- Sr4BiNTe [P4/nmm], temperature: 600, bands: hse06, carriers: holes, doping: 19: AMSET without the carriers' screening of phonons (r2SCAN's bands fitted to HSE06's, with spin-orbit coupling) S (AMSET, p = 10¹⁹ cm⁻³, T = 600 K) 367 uV/K, maximum p-type power factor at 600 K from AMSET 5.1 μW/(cm K²), peak thermoelectric power factor (PF) for holes along the most favorable axis calculated with AMSET at 600 K 6.7 μW/(cm K²), AMSET p-type PF_best/PF_worst at 600 K and the optimal doping for the best axis 3.1, peak p-type ZT at 600 K with an assumed lattice thermal conductivity 0.23
- Cu2In2SiS6 [C2], temperature: 600, bands: hse06, carriers: holes, doping: 19: AMSET without the carriers' screening of phonons (r2SCAN's bands fitted to HSE06's, with spin-orbit coupling) S (AMSET, p = 10¹⁹ cm⁻³, T = 600 K) 511 uV/K, maximum p-type power factor at 600 K from AMSET 9.1 μW/(cm K²), peak thermoelectric power factor (PF) for holes along the most favorable axis calculated with AMSET at 600 K 12.6 μW/(cm K²), AMSET p-type PF_best/PF_worst at 600 K and the optimal doping for the best axis 2.5, peak p-type ZT at 600 K with an assumed lattice thermal conductivity 0.42
- As2Te2Se [R-3m], temperature: 600, carriers: holes, doping: 19: AMSET, without screening, in r2SCAN with spin-orbit coupling S (AMSET, p = 10¹⁹ cm⁻³, T = 600 K) 424 uV/K
- CdAl4Sb4S [I-4], temperature: 600, bands: hse06, carriers: holes, doping: 19: AMSET without the carriers' screening of phonons (r2SCAN's bands fitted to HSE06's, with spin-orbit coupling) S (AMSET, p = 10¹⁹ cm⁻³, T = 600 K) 466 uV/K, maximum p-type power factor at 600 K from AMSET 25.0 μW/(cm K²), peak thermoelectric power factor (PF) for holes along the most favorable axis calculated with AMSET at 600 K 25.8 μW/(cm K²), AMSET p-type PF_best/PF_worst at 600 K and the optimal doping for the best axis 1.1, peak p-type ZT at 600 K with an assumed lattice thermal conductivity 0.88
- Zn4SeS3 [Pmm2], temperature: 600, bands: hse06, carriers: holes, doping: 19: AMSET without the carriers' screening of phonons (r2SCAN's bands fitted to HSE06's, with spin-orbit coupling) S (AMSET, p = 10¹⁹ cm⁻³, T = 600 K) 391 uV/K, maximum p-type power factor at 600 K from AMSET 6.8 μW/(cm K²), peak thermoelectric power factor (PF) for holes along the most favorable axis calculated with AMSET at 600 K 10.5 μW/(cm K²), AMSET p-type PF_best/PF_worst at 600 K and the optimal doping for the best axis 3.5, peak p-type ZT at 600 K with an assumed lattice thermal conductivity 0.30
- half-Heusler ScRhTe, temperature: 600, bands: hse06, carriers: holes, doping: 19: AMSET without the carriers' screening of phonons (r2SCAN's bands fitted to HSE06's, with spin-orbit coupling) S (AMSET, p = 10¹⁹ cm⁻³, T = 600 K) 308 uV/K, maximum p-type power factor at 600 K from AMSET 30.9 μW/(cm K²), peak thermoelectric power factor (PF) for holes along the most favorable axis calculated with AMSET at 600 K 30.9 μW/(cm K²), AMSET p-type PF_best/PF_worst at 600 K and the optimal doping for the best axis 1.0, peak p-type ZT at 600 K with an assumed lattice thermal conductivity 0.86
- Ba2AgInO4 [P4/mbm], temperature: 600, bands: hse06, carriers: holes, doping: 19: AMSET without the carriers' screening of phonons (r2SCAN's bands fitted to HSE06's, with spin-orbit coupling) S (AMSET, p = 10¹⁹ cm⁻³, T = 600 K) 381 uV/K, maximum p-type power factor at 600 K from AMSET 2.5 μW/(cm K²), peak thermoelectric power factor (PF) for holes along the most favorable axis calculated with AMSET at 600 K 3.7 μW/(cm K²), AMSET p-type PF_best/PF_worst at 600 K and the optimal doping for the best axis 39.9, peak p-type ZT at 600 K with an assumed lattice thermal conductivity 0.13
- stannite-type CuZn2InSe4, temperature: 600, bands: hse06, carriers: holes, doping: 19: AMSET without the carriers' screening of phonons (r2SCAN's bands fitted to HSE06's, with spin-orbit coupling) S (AMSET, p = 10¹⁹ cm⁻³, T = 600 K) 432 uV/K, maximum p-type power factor at 600 K from AMSET 17.2 μW/(cm K²), peak thermoelectric power factor (PF) for holes along the most favorable axis calculated with AMSET at 600 K 17.4 μW/(cm K²), AMSET p-type PF_best/PF_worst at 600 K and the optimal doping for the best axis 1.0, peak p-type ZT at 600 K with an assumed lattice thermal conductivity 0.61
- BaSiP2 [I-42d], temperature: 600, bands: hse06, carriers: holes, doping: 19: AMSET without the carriers' screening of phonons (r2SCAN's bands fitted to HSE06's, with spin-orbit coupling) S (AMSET, p = 10¹⁹ cm⁻³, T = 600 K) 328 uV/K, maximum p-type power factor at 600 K from AMSET 5.1 μW/(cm K²), peak thermoelectric power factor (PF) for holes along the most favorable axis calculated with AMSET at 600 K 7.1 μW/(cm K²), AMSET p-type PF_best/PF_worst at 600 K and the optimal doping for the best axis 1.8, peak p-type ZT at 600 K with an assumed lattice thermal conductivity 0.25
- Ag2Ga2Te3S [C2], temperature: 600, bands: hse06, carriers: holes, doping: 19: AMSET without the carriers' screening of phonons (r2SCAN's bands fitted to HSE06's, with spin-orbit coupling) S (AMSET, p = 10¹⁹ cm⁻³, T = 600 K) 341 uV/K, maximum p-type power factor at 600 K from AMSET 10.8 μW/(cm K²), peak thermoelectric power factor (PF) for holes along the most favorable axis calculated with AMSET at 600 K 14.3 μW/(cm K²), AMSET p-type PF_best/PF_worst at 600 K and the optimal doping for the best axis 1.7, peak p-type ZT at 600 K with an assumed lattice thermal conductivity 0.42
- pyrite-type MgSe2 [Pa-3], temperature: 600, bands: hse06, carriers: holes, doping: 19: AMSET without the carriers' screening of phonons (r2SCAN's bands fitted to HSE06's, with spin-orbit coupling) S (AMSET, p = 10¹⁹ cm⁻³, T = 600 K) 500 uV/K, maximum p-type power factor at 600 K from AMSET 19.9 μW/(cm K²), peak thermoelectric power factor (PF) for holes along the most favorable axis calculated with AMSET at 600 K 19.9 μW/(cm K²), AMSET p-type PF_best/PF_worst at 600 K and the optimal doping for the best axis 1.0, peak p-type ZT at 600 K with an assumed lattice thermal conductivity 0.79
- Mg3SeS2 [P-3m1], temperature: 600, bands: hse06, carriers: holes, doping: 19: AMSET without the carriers' screening of phonons (r2SCAN's bands fitted to HSE06's, with spin-orbit coupling) S (AMSET, p = 10¹⁹ cm⁻³, T = 600 K) 354 uV/K, maximum p-type power factor at 600 K from AMSET 2.1 μW/(cm K²), peak thermoelectric power factor (PF) for holes along the most favorable axis calculated with AMSET at 600 K 3.1 μW/(cm K²), AMSET p-type PF_best/PF_worst at 600 K and the optimal doping for the best axis 28.6, peak p-type ZT at 600 K with an assumed lattice thermal conductivity 0.10
- Cu2HgSiS4 [I-42m], temperature: 600, bands: hse06, carriers: holes, doping: 19: AMSET without the carriers' screening of phonons (r2SCAN's bands fitted to HSE06's, with spin-orbit coupling) S (AMSET, p = 10¹⁹ cm⁻³, T = 600 K) 522 uV/K, maximum p-type power factor at 600 K from AMSET 21.1 μW/(cm K²), peak thermoelectric power factor (PF) for holes along the most favorable axis calculated with AMSET at 600 K 23.9 μW/(cm K²), AMSET p-type PF_best/PF_worst at 600 K and the optimal doping for the best axis 1.5, peak p-type ZT at 600 K with an assumed lattice thermal conductivity 0.77
- Zn2SiSe4 [I-4], temperature: 600, bands: hse06, carriers: holes, doping: 19: AMSET without the carriers' screening of phonons (r2SCAN's bands fitted to HSE06's, with spin-orbit coupling) S (AMSET, p = 10¹⁹ cm⁻³, T = 600 K) 445 uV/K, maximum p-type power factor at 600 K from AMSET 14.5 μW/(cm K²), peak thermoelectric power factor (PF) for holes along the most favorable axis calculated with AMSET at 600 K 17.3 μW/(cm K²), AMSET p-type PF_best/PF_worst at 600 K and the optimal doping for the best axis 1.9, peak p-type ZT at 600 K with an assumed lattice thermal conductivity 0.52
- Mg2NbN3 [P21/c], temperature: 600, bands: hse06, carriers: holes, doping: 19: AMSET without the carriers' screening of phonons (r2SCAN's bands fitted to HSE06's, with spin-orbit coupling) S (AMSET, p = 10¹⁹ cm⁻³, T = 600 K) 326 uV/K, maximum p-type power factor at 600 K from AMSET 5.5 μW/(cm K²), peak thermoelectric power factor (PF) for holes along the most favorable axis calculated with AMSET at 600 K 7.8 μW/(cm K²), AMSET p-type PF_best/PF_worst at 600 K and the optimal doping for the best axis 1.8, peak p-type ZT at 600 K with an assumed lattice thermal conductivity 0.24
- ZnIn2SnP4 [I-4], temperature: 600, bands: hse06, carriers: holes, doping: 19: AMSET without the carriers' screening of phonons (r2SCAN's bands fitted to HSE06's, with spin-orbit coupling) S (AMSET, p = 10¹⁹ cm⁻³, T = 600 K) 416 uV/K, maximum p-type power factor at 600 K from AMSET 42.4 μW/(cm K²), peak thermoelectric power factor (PF) for holes along the most favorable axis calculated with AMSET at 600 K 42.8 μW/(cm K²), AMSET p-type PF_best/PF_worst at 600 K and the optimal doping for the best axis 1.0, peak p-type ZT at 600 K with an assumed lattice thermal conductivity 1.13
- beta-NaSn: AMSET without the carriers' screening of phonons (r2SCAN's bands fitted to HSE06's, with spin-orbit coupling) S (AMSET, p = 10¹⁹ cm⁻³, T = 600 K) 355 uV/K, 1/τ_POP (holes, pure crystal, 600 K) 43.6 per ps, Fröhlich scattering fraction for holes in the impurity-free crystal at 600 K 88 %, p-type conductivity at p = 10¹⁹ cm⁻³ and 600 K (AMSET) 145 S/cm
- CsPN2 [Cmce], temperature: 600, bands: hse06, carriers: holes, doping: 19: AMSET without the carriers' screening of phonons (r2SCAN's bands fitted to HSE06's, with spin-orbit coupling) S (AMSET, p = 10¹⁹ cm⁻³, T = 600 K) 496 uV/K, maximum p-type power factor at 600 K from AMSET 3.8 μW/(cm K²), peak thermoelectric power factor (PF) for holes along the most favorable axis calculated with AMSET at 600 K 10.3 μW/(cm K²), AMSET p-type PF_best/PF_worst at 600 K and the optimal doping for the best axis 1000, peak p-type ZT at 600 K with an assumed lattice thermal conductivity 0.20
- CdI2-type SnSe2, temperature: 600, carriers: holes, doping: 19: AMSET, without screening, in r2SCAN with spin-orbit coupling S (AMSET, p = 10¹⁹ cm⁻³, T = 600 K) 473 uV/K
- stannite-type CuZn2GaSe4, temperature: 600, bands: hse06, carriers: holes, doping: 19: AMSET without the carriers' screening of phonons (r2SCAN's bands fitted to HSE06's, without spin-orbit coupling) S (AMSET, p = 10¹⁹ cm⁻³, T = 600 K) 474 uV/K, maximum p-type power factor at 600 K from AMSET 24.8 μW/(cm K²), peak thermoelectric power factor (PF) for holes along the most favorable axis calculated with AMSET at 600 K 25.4 μW/(cm K²), AMSET p-type PF_best/PF_worst at 600 K and the optimal doping for the best axis 1.1, peak p-type ZT at 600 K with an assumed lattice thermal conductivity 0.85
- Ag2Ga2TeSe3 [C2], temperature: 600, bands: hse06, carriers: holes, doping: 19: AMSET without the carriers' screening of phonons (r2SCAN's bands fitted to HSE06's, without spin-orbit coupling) S (AMSET, p = 10¹⁹ cm⁻³, T = 600 K) 403 uV/K, maximum p-type power factor at 600 K from AMSET 11.1 μW/(cm K²), peak thermoelectric power factor (PF) for holes along the most favorable axis calculated with AMSET at 600 K 13.1 μW/(cm K²), AMSET p-type PF_best/PF_worst at 600 K and the optimal doping for the best axis 1.4, peak p-type ZT at 600 K with an assumed lattice thermal conductivity 0.45
- AgZnGaS3 [C2221], temperature: 600, bands: hse06, carriers: holes, doping: 19: AMSET without the carriers' screening of phonons (r2SCAN's bands fitted to HSE06's, with spin-orbit coupling) S (AMSET, p = 10¹⁹ cm⁻³, T = 600 K) 498 uV/K, maximum p-type power factor at 600 K from AMSET 6.4 μW/(cm K²), peak thermoelectric power factor (PF) for holes along the most favorable axis calculated with AMSET at 600 K 7.7 μW/(cm K²), AMSET p-type PF_best/PF_worst at 600 K and the optimal doping for the best axis 1.8, peak p-type ZT at 600 K with an assumed lattice thermal conductivity 0.33
- AgCuZnSiTe4 [I-4], temperature: 600, bands: hse06, carriers: holes, doping: 19: AMSET without the carriers' screening of phonons (r2SCAN's bands fitted to HSE06's, with spin-orbit coupling) S (AMSET, p = 10¹⁹ cm⁻³, T = 600 K) 344 uV/K, maximum p-type power factor at 600 K from AMSET 23.0 μW/(cm K²), peak thermoelectric power factor (PF) for holes along the most favorable axis calculated with AMSET at 600 K 23.6 μW/(cm K²), AMSET p-type PF_best/PF_worst at 600 K and the optimal doping for the best axis 1.1, peak p-type ZT at 600 K with an assumed lattice thermal conductivity 0.78
- MgCd3Se4 [P-43m], temperature: 600, bands: hse06, carriers: holes, doping: 19: AMSET without the carriers' screening of phonons (r2SCAN's bands fitted to HSE06's, without spin-orbit coupling) S (AMSET, p = 10¹⁹ cm⁻³, T = 600 K) 513 uV/K, maximum p-type power factor at 600 K from AMSET 16.7 μW/(cm K²), peak thermoelectric power factor (PF) for holes along the most favorable axis calculated with AMSET at 600 K 16.7 μW/(cm K²), AMSET p-type PF_best/PF_worst at 600 K and the optimal doping for the best axis 1.0, peak p-type ZT at 600 K with an assumed lattice thermal conductivity 0.65